Computed values

compound; space group; method; remark; result
V4O9(OH); Aem2; hybrid DFT (HSE06); -; volume 13.1 Å³/atom
ZnMnCrTe3; Imm2; r2SCAN+rVV10; -; "largest atomic moment 4.31 μB; magnetisation 0.26 T; size of the spin polarisation at Fermi level 100 %; lead of parallel spins over the best other order -18 meV per magnetic atom"
MgTiN2; R-3m; DFT (r2SCAN); -; "density 4.26 g/cm³; energy above competing phases -119 meV/atom; cohesive energy 5.56 eV/atom"
Co3Se4; C2/m; r2SCAN+rVV10; -; magnetic moment 0.00 μB/atom
CuAu5Se3; P1; r2SCAN+rVV10; -; volume 20.7 Å³/atom
CuSe2O5; C2/c; r2SCAN+U+rVV10; -; "density 4.64 g/cm³; energy above competing phases -9 meV/atom"
LaHf4Mo2; P3; DFT (r2SCAN); -; calculated band gap 0.00 eV
ScSi2O6; C2/c; DFT (r2SCAN); the magnetic order is undecided; "largest atomic moment 0.57 μB; magnetisation 0.05 T; lead of parallel spins over the best other order 0.0 meV per magnetic atom"